{"formula": "bare GaN(10-10) surface", "case": "surface Ga atom (bonded to 3 N, and to N of the adsorbate; level with the adsorbate-free surface's top heavy atom; Ga-N 1.92 to 1.96 Å, Ga-adsorbate N 1.96 Å) beside intact adsorbed Sn(NMe2)4, coverage 1.01 per nm²", "xc": "r2SCAN ΔSCF on r2SCAN+rVV10 geometries", "remark": "its lab check passed, but had no case like this; its calibration, in a metal, may not carry over", "core-level Ga 2p3/2 binding energy (from the vacuum level of the adsorbate-free surface, calibrated to one measured line) [eV]": 1121.98}